DFT results

According to DFT-r2SCAN, an O atom (bonded to 2 Ga and 1 Zn; 3.06 Å from the defect) at an O vacancy (charge +2; the missing O was bonded to 2 Ga and 1 Zn; nearest metals Zn at 2.8 Å, Ga at 3.0 Å, Ga at 3.1 Å, Ga at 3.1 Å and Zn at 3.1 Å) in low-density amorphous InGaZnO4 (5.24 g/cm³) (remark: such values missed their lab check; a learned potential made the glass; includes a lasting rearrangement of the glass) has a ¹⁷O quadrupole coupling constant (C_Q) of 5.77 MHz and a η (EFG) of 0.32.

According to transition-state theory on rev-vdW-DF2//r2SCAN+rVV10, the reaction HfCl4 → HfCl3* + Cl* at a full inhibitor layer of hexanethiol (bound by HexSH → C6H13S* + ½ H2; 6.1 per nm²), less one molecule per cell, on W (110), bare (A = 1.48 nm², P = 10 Pa) (remark: not checked against measurements; from a constrained structure, not a true saddle; the inhibitors move aside, over an unknown barrier; the reference layer relaxed to a lower form; the top may be a constrained point on the way into the layer; with estimated vibrations) has a base-10 logarithm of the per-site net rate in s⁻¹ at 150 °C, assuming no competing reactions of -17.3, a base-10 logarithm of the per-site net rate in s⁻¹ at 250 °C, assuming no competing reactions of -14.1 and a base-10 logarithm of the per-site net rate in s⁻¹ at 350 °C, assuming no competing reactions of -11.9.

At the r2SCAN+rVV10 level, Pd2 cluster on Ta(110) (energetically best arrangement flat on the substrate) shows a smallest Pd-Pd separation within the cluster of 2.90 angstrom, a distance to the nearest surface Ta atom of 2.56 angstrom, a cluster charge by Bader (QTAIM) partitioning of -1.49 e, a net spin magnetization of the cluster by Hirshfeld partitioning of 0.0 μB and an E_adh, frozen free-cluster reference (positive = bound) of 9.89 eV.

According to rev-vdW-DF2, Ta(CH3O)3 on Al-terminated Al3Ta(110) has a shortest bond from adsorbate Ta to surface Ta of 2.59 angstrom, a closest Ta(ads)–Al(surf) contact of 2.78 angstrom, a closest O(ads)–Al(surf) contact of 1.92 angstrom, a longest Ta–O bond in the adsorbed species of 2.14 angstrom and a longest C–O bond in the adsorbed species of 1.44 angstrom.